formula & symmetry & method & result \\
\hline
C$_{10}$H$_{12}$Ag$_{2}$N$_{2}$O$_{6}$S$_{8}$ & P2$_{1}$/c & r²SCAN+rVV10 & minimum C–H interatomic distance 1.09 Å; minimum O–N interatomic distance 1.25 Å; nearest-neighbour spacing d(C–C) 1.35 Å; minimum C–S interatomic distance 1.74 Å; minimum Ag–O interatomic distance 2.41 Å \\
CsCoScCl6 & C2 & r²SCAN+U+rVV10 & minimum Co–Cl interatomic distance 2.45 Å; minimum Sc–Cl interatomic distance 2.49 Å; minimum Cs–Cl interatomic distance 3.42 Å \\
HfMoIr6 & P4/mmm & r2SCAN & nearest-neighbour spacing d(Ir–Ir) 2.68 Å; minimum Mo–Ir interatomic distance 2.72 Å; minimum Hf–Ir interatomic distance 2.76 Å \\
AlAu$_{2}$GaSr & P4/nmm & r2SCAN & minimum Au–Al interatomic distance 2.61 Å; minimum Au–Ga interatomic distance 2.61 Å; minimum Sr–Ga interatomic distance 3.41 Å \\
Nb$_{5}$Te$_{8}$ & P312 & r²SCAN+rVV10 & minimum Nb–Te interatomic distance 2.78 Å \\
Sc$_{2}$YZn$_{6}$ & P6/mmm & r2SCAN & nearest-neighbour spacing d(Zn–Zn) 2.44 Å; minimum Sc–Zn interatomic distance 2.99 Å; minimum Y–Zn interatomic distance 3.04 Å \\
H$_{5}$NiRb$_{3}$ & P4/mbm & r2SCAN & minimum Ni–H interatomic distance 1.53 Å; minimum Rb–H interatomic distance 2.79 Å \\
Ag$_{6}$Sr$_{2}$Zn$_{3}$ & R$\bar{3}$c & r2SCAN & minimum Ag–Zn interatomic distance 2.65 Å; minimum Sr–Ag interatomic distance 3.28 Å \\
K$_{2}$O$_{4}$W & C2/m & r2SCAN & minimum W–O interatomic distance 1.78 Å; minimum K–O interatomic distance 2.66 Å \\
AmO$_{6}$Ra$_{2}$Sn & Fm$\bar{3}$m & r2SCAN & minimum Sn–O interatomic distance 2.09 Å; minimum Am–O interatomic distance 2.22 Å; minimum Ra–O interatomic distance 3.04 Å \\
Ca6RhTe2 & P-62m & r²SCAN+rVV10 & minimum Ca–Rh interatomic distance 2.97 Å; minimum Ca–Te interatomic distance 3.25 Å \\
Cr$_{3}$SiTa$_{2}$ & R$\bar{3}$m & r2SCAN & nearest-neighbour spacing d(Cr–Cr) 2.41 Å; minimum Cr–Si interatomic distance 2.46 Å; minimum Ta–Si interatomic distance 2.83 Å \\
GePtSm & Pmmn & r2SCAN & minimum Pt–Ge interatomic distance 2.56 Å; minimum Sm–Pt interatomic distance 2.96 Å; minimum Sm–Ge interatomic distance 3.04 Å \\
GeS$_{4}$Sr$_{2}$ & Ama2 & r²SCAN+rVV10 & minimum Ge–S interatomic distance 2.22 Å; minimum Sr–S interatomic distance 2.84 Å \\
Al$_{4}$Ir$_{2}$La$_{3}$ & C2/m & r2SCAN & minimum Ir–Al interatomic distance 2.46 Å; minimum La–Ir interatomic distance 3.07 Å; minimum La–Al interatomic distance 3.27 Å \\
CeP$_{2}$S$_{7}$Tl & P2$_{1}$/c & r²SCAN+rVV10 & minimum P–S interatomic distance 2.00 Å; minimum Ce–S interatomic distance 2.91 Å; minimum Tl–S interatomic distance 3.21 Å \\
CaLa$_{7}$ & Fm$\bar{3}$m & r2SCAN & minimum Ca–La interatomic distance 3.76 Å; nearest-neighbour spacing d(La–La) 3.76 Å \\
TiPt5Si & P4/mmm & r2SCAN & minimum Pt–Si interatomic distance 2.46 Å; nearest-neighbour spacing d(Pt–Pt) 2.77 Å; minimum Ti–Pt interatomic distance 2.77 Å \\
Ba$_{2}$HfO$_{6}$Th & I4/m & r2SCAN & minimum Hf–O interatomic distance 2.10 Å; minimum Th–O interatomic distance 2.30 Å; minimum Ba–O interatomic distance 2.80 Å \\
Bi$_{3}$Br$_{2}$KO$_{4}$ & Amm2 & r2SCAN & minimum Bi–O interatomic distance 2.20 Å; minimum K–O interatomic distance 2.69 Å; minimum K–Br interatomic distance 3.28 Å \\
Al$_{2}$Au$_{4}$ScZn & R$\bar{3}$m & r2SCAN & minimum Au–Al interatomic distance 2.64 Å; minimum Au–Zn interatomic distance 2.68 Å; minimum Sc–Au interatomic distance 2.88 Å \\
B$_{2}$BrCeO$_{4}$ & P$\bar{1}$ & r²SCAN+U & minimum B–O interatomic distance 1.33 Å; minimum Ce–O interatomic distance 2.39 Å; minimum B–Br interatomic distance 2.94 Å \\
F$_{6}$K$_{2}$MoNa & Fm$\bar{3}$m & r²SCAN+U & minimum Mo–F interatomic distance 2.05 Å; minimum Na–F interatomic distance 2.20 Å; minimum K–F interatomic distance 3.01 Å \\
CrLuOS$_{2}$ & C2/m & r2SCAN & minimum Cr–O interatomic distance 1.98 Å; minimum Lu–O interatomic distance 2.21 Å; minimum Cr–S interatomic distance 2.39 Å \\